ωB97M-V/SMD//B3LYP-D4 predicts that the aqueous etch step in which water, assisted by NH3, cleaves the Si-Si bond of the Si cluster model SiF3-SiH3 (with 3 extra explicit water molecules and 1 M etchant, via an associative route) (remark: this method missed its lab check) has a complexation free energy at 25 °C (reactant complex minus separated reactants) of 24.9 kJ/mol, a Gibbs free energy of the first transition state (Si-O bond formation and 2 H transfers) relative to the separated reactants at 25 °C of 29.6 kJ/mol, a ΔG of the first intermediate (adduct) vs. separated reactants at 25 °C of -31.3 kJ/mol, a ΔG_TS2 (Si-Si breaking, T = 25 °C, relative to the free reactants) of 43.3 kJ/mol, a relative Gibbs energy ΔG of INT2 (bond cleaved, incoming group bound to the central atom, 25 °C, separated reactants as zero) of 31.3 kJ/mol and a Gibbs energy ΔG of transition state 3 (involving 2 hydrogen transfers) at 25 °C referenced to the reactants at infinite separation of 33.6 kJ/mol.
RPBE-D3//r2SCAN+rVV10 predicts that atomic N adsorbed on fluorinated α-Al2O3(1-102), with 8.2 terminal F and 8.2 bridging F per nm² (0.82/nm² coverage) (remark: not checked against measurements; the surface is metastable, as it has a lower form) has an adsorbate binding energy Eb (more negative = stronger binding) of -0.07 eV and an adsorption energy E_ads, with ½ E(N2) as the adsorbate reference of 4.98 eV.
r2SCAN with HSE06 band edges predicts that substitutional palladium on the germanium site in quartz-type germanium(IV) oxide (remark: not converged with the cell's size; less sure for a partly filled d or f shell; an unsure finite-size correction; the host's gap may be too narrow) has a transition level ε(3+/+) measured from the VBM of 1.12 eV and a transition level ε(3+/+) measured down from the CBM of 4.37 eV.
HSE06 gives substitutional aluminum on the tin site neighboring substitutional niobium on the tin site in rutile tin(IV) oxide (charge +1, spin 1/2, about Cs symmetry, nucleus: Sn with 6 O at 2.01 to 2.22 Å, 2.22 Å from the atom with the most spin) a Voronoi atomic spin population ρ of -0.006 electrons, a s contribution to the site's PAW-sphere spin magnetisation of -0.003 electrons, a local p-channel spin population (PAW-sphere projection) of -0.006 electrons, a d-orbital spin population in the atom's PAW sphere of -0.003 electrons and a Nf↑ − Nf↓ in the atom's PAW sphere of 0.001 electrons.
PBEsol ΔSCF on r2SCAN geometries gives Sr on Hf's site next to Ti on Hf's site in HfZrO4 [Pc] (polar orthorhombic phase, Hf and Zr in alternate (001) planes, charge -2, atom: O with 1 Ti at 1.79 Å, 1 Zr at 2.20 Å and 1 Sr at 2.45 Å, 1.8 Å from the defect) (remark: such values missed their lab check) an O 1s XPS chemical shift vs. the equivalent site in the defect-free crystal of -0.37 eV and an O 1s core-level binding energy shift relative to the average over O sites in the perfect crystal of -0.60 eV.
r2SCAN on rescaled PBEsol geometries predicts that a free-standing 1.47 nm diameter [111] nanowire of CoAl [Pm-3m] (74 atoms per repeat, as Al37Co37) (remark: functionals differ widely on its moments) has a maximum magnetic moment per atomic site of 1.26 μ_B, a minimum local magnetic moment (negative if antiparallel to the largest) of -0.30 μ_B and a summed site magnetic moments Σm_i per 74-atom cell of 19.20 μ_B.
PBEsol predicts that the band of the Si-N stretch of NH bonded to Hf and Si (mixed with the motion of the slab's own bonds; one mode per cell) at the reacting site after the step N-H* + HfCl4 → N-HfCl3* + HCl on SiO2(101) (α-cristobalite, 4.9 NH2/nm²) (1.6 nm² surface cell) (remark: not checked against measurements; one of several forms of this termination; the product may have lower forms) has an integrated IR absorption intensity per cell, polarised along the surface normal of 100 km/mol.
rev-vdW-DF2 gives the band of the wag of H bonded to Hf and Si (mixed with the bend of SiH bonded to Hf and two O; bend of OH bonded to two Hf; the higher in wavenumber of 2 such; one mode per cell) at the reacting site after the step O-H* + SiH3(NSi2H6) → O-SiH3* + disilazane on hydroxylated (-111) surface of monoclinic HfO2 with 2.3 terminal OH/nm² and 2.3 bridging OH/nm² (1.3 nm² surface cell) (remark: such values missed their lab check in r2SCAN+rVV10; the product may have lower forms) a harmonic wavenumber of 885 cm-1.
optB88-vdW on rev-vdW-DF2 geometries gives an ordered monolayer of the carboxylic acid C8H8O2 (R-COOH → RCOO* + ½ H2, R = benzyl) on bare Ir(111) (5.24 molecules per nm², 2 per cell) (remark: not checked against measurements; noisy by about 0.05 eV) a bare-surface work function Φ0 of 5.77 eV.
r2SCAN+rVV10 + transition-state theory with a kT/h prefactor gives a normal Hf–O bond near the HfO2/Ge interface on the (001) face (1.8 Å into the amorphous HfO2 from interface 1, the upper (001) face of Ge against HfO2, total charge 0, reaction: among the atoms of Hf-O + H2O, a step that breaks Ge-Ge, O-Hf, O-Hf, Hf-O and O-H and forms Ge-O, Hf-O, Hf-O and O-H) (remark: one path at one site in one model; a more direct path may be much lower; an end point may not be fully relaxed; r2SCAN's zero-point terms may not suit the hybrids; not checked against measurements) a decadic logarithm of the ZPVE-corrected rate constant of the reverse reaction in s⁻¹ at 125 °C of -16.8 and a decadic logarithm of the ZPVE-corrected rate constant of the reverse reaction in s⁻¹ at 400 °C of -4.4.
PBE0-D3(BJ)/SMD//B3LYP-D4 gives Si-O scission by HO2⁻(aq) (no O-O scission in the anion, SiO2 modeled as the cluster Si(OH)F2-OSi(OH)3) (with 3 extra explicit water molecules and 1 M etchant, via an associative route) (remark: this method missed its lab check) a complexation free energy at 25 °C (reactant complex minus separated reactants) of -52.8 kJ/mol, a free energy of TS1 (Si–O formation with H transfer) relative to the isolated reactants at 25 °C of -12.8 kJ/mol, a ΔG of the first intermediate (adduct) vs. separated reactants at 25 °C of -43.5 kJ/mol, a ΔG_TS2 relative to the free reactants (Si-O bond forming, T = 25 °C) of 2.5 kJ/mol, a G_rel of intermediate 2 (adduct, 25 °C, reference: reactants at infinite separation) of -6.5 kJ/mol and a Gibbs energy ΔG of transition state 3 (involving 3 hydrogen transfers) at 25 °C referenced to the reactants at infinite separation of 19.3 kJ/mol.
HISS predicts that a Ge dangling bond (backed by three Ge) with added F near the interface of GeO2 on Ge(001) (1.5 Å into the Ge from interface 2) (remark: one site in one model; the site was built around H, so may be tight; a lower structure may be missing; not checked against measurements) has a F binding energy at fixed charge state q = 0 (free-atom reference, positive = bound) of 4.66 eV, a BE relative to gas-phase atomic F (EF − EV = 0 in Ge, positive = favorable binding) of 4.66 eV, an energy gained on binding a free fluorine atom when the Fermi level lies at germanium mid-gap of 4.47 eV and a binding energy referenced to a single F atom in vacuum (n-type limit with EF at the Ge CBM, positive for exothermic binding) of 4.01 eV.